When a free-standing (111) film of 6 cation layers cut from polar orthorhombic (Pca21) ZrO2 (polar axis c, with 1 × (OH⁻ added on the positive face and H⁺ added on the negative face), doped with 1 Si for Zr per 46 Å² cell, dopants in the middle layers) is calculated with r2SCAN+rVV10 (remark: not checked against measurements), the effective coordination number averaged over Si sites is 4.0, the ⟨d_bond⟩ of Si is 1.660 Å, the average Bader charge on the silicon atoms is 3.19 e and the mean Δ(bond vector) far from dopants is 0.05 Å.

We ran r2SCAN+rVV10 on a P-3m1 hexagonal La2O3 (0001) film, free-standing, 6 cation layers (indexed on a 3.9 × 3.9 × 6.1 Å cell, 2×2 cell, bare, doped with 1 Si for La and 1 N for O per 53 Å² cell, dopants in the middle layers) (remark: not checked against measurements) and found that its effective coordination number averaged over Si sites is 4.0, its ⟨d_bond⟩ of Si is 1.691 Å, its average Bader charge on the silicon atoms is 3.14 e, its mean number of cations bound to N is 4, its ⟨d_bond⟩ of N is 2.220 Å and its average Bader charge on the nitrogen atoms is -1.98 e.